First-principles data

Formula, Space group, Case, Functional, Remark, Result
beta-silicon nitride, "P63/m, no. 176", "Ir in an interstitial position, charge -2, spin 1/2, about C3h symmetry, nucleus: Si with 4 N at 1.71 to 1.74 Å, 3.98 Å from the atom with the most spin, mean of 6 alike", HSE06, this charge is never the stable one, Voronoi atomic spin population ρ 0.002 electrons; local p-channel spin population (PAW-sphere projection) 0.001 electrons; d-orbital spin population in the atom's PAW sphere 0.001 electrons
4H-silicon carbide, "P63mc, no. 186", "Re at the Si position, 4H polytype, charge 0, spin 1/2, on the hexagonal site of Si, about Cs symmetry, nucleus: Si with 4 C at 1.88 to 1.90 Å, 3.12 Å from the atom with the most spin, mean of 2 alike", r2SCAN on HSE06 geometries, a mean over unlike nuclei or directions, Voronoi atomic spin population ρ 0.006 electrons
zircon-type hafnium silicate, -, "Fe at the Hf position, charge -2, spin 2, about D2d symmetry, nucleus: O with 1 Si at 1.60 Å, 1 Hf at 2.15 Å and 1 Fe at 2.16 Å, 2.16 Å from the atom with the most spin, mean of 4 alike", r2SCAN on HSE06 geometries, -, Voronoi atomic spin population ρ 0.028 electrons
HfO2, Pca21, "Al on Hf's site next to interstitial H, charge +1, spin 1/2, about C1 symmetry, nucleus: Hf with 7 O at 2.08 to 2.28 Å, 3.46 Å from the atom with the most spin", PBEsol on HSE06 geometries, "a lower, rearranged state exists; the electron may be partly the host's own", Voronoi atomic spin population ρ -0.002 electrons